Ca2AgGa3 (Cm) was studied in r2SCAN, where its shear modulus equals 35 GPa and its Young modulus equals 88 GPa.
K3Ag3P2 (R-3m) was studied in r2SCAN+rVV10, where its shear modulus equals 14 GPa and its Young modulus equals 36 GPa.
Within r2SCAN+U, Rb3CuO2 (P41212) is found to have a shear modulus of 11 GPa and a Young modulus of 28 GPa.
Li2BiCo3O8 (P4332) (nonmagnetic calculation) was studied in r2SCAN+U, where its shear modulus equals 78.7 GPa and its Young modulus equals 199 GPa.